Computed values

With r2SCAN on HSE06 geometries, we obtain for C on N's site next to a vacancy of N in wurtzite AlN in P63mc (charge -1, spin 1/2, about Cs symmetry, nucleus: Al with 2 N at 1.90 Å and 1 C at 1.92 Å, 3.15 Å from the atom with the most spin) (remark: the isotropic part lacks core polarization) an isotropic ²⁷Al hyperfine coupling a of 186 MHz and an axial ²⁷Al hyperfine coupling b (A∥ = a + 2b) of 12.5 MHz.

Calculations on Cl trapped at a vacancy in Ru in P63/mmc with DFT-r2SCAN (remark: not checked against measurements; the small cell strains the interstitial, raising its energy) yield a log10 of the vacancies per host atom needed to trap half of the Cl (100 °C) of -81.8, a log10 of the vacancies per host atom needed to trap half of the Cl (400 °C) of -45.7 and a log10 of the vacancies per host atom needed to trap half of the Cl (800 °C) of -29.0.

Calculations on an O atom (bonded to 2 In and 1 Ga; 3.47 Å from the defect) at interstitial H (charge -1; as H on metal; nearest metals Ga at 1.5 Å, In at 1.9 Å, In at 3.1 Å, Ga at 3.2 Å and Ga at 3.2 Å) in amorphous In-Ga oxide (In:Ga = 1:1) with HSE06 on r2SCAN geometries (remark: such values missed their lab check; a learned potential made the glass; usually not the lowest form at this charge) yield a quadrupole coupling C_Q of ¹⁷O of -5.05 MHz.

Calculations on tetragonal (P42/nmc) Hf0.5Zr0.5O2 with uncompensated O vacancies on 3.12% of the O sites (clamped to the polar phase's (001) plane at 0% biaxial strain, in its own lowest orientation, one quasi-random Hf16Zr16O62 cell) with r2SCAN+rVV10 yield a mean Born effective charge of Hf of 5.38 e, a mean Born effective charge of Zr of 5.11 e and a mean Born effective charge of O of -2.71 e.